Simulation summary

compound; symmetry; system; theory; remark; result
V2FeRu; #47; periodic 3/3 multilayer; DFT (r2SCAN); doubtful; net magnetic moment μ 0.24 μ_B/atom
LaZrMn4; #51; periodic 2/2 multilayer; DFT (PBEsol); -; formation energy from the elements 0.08 eV/atom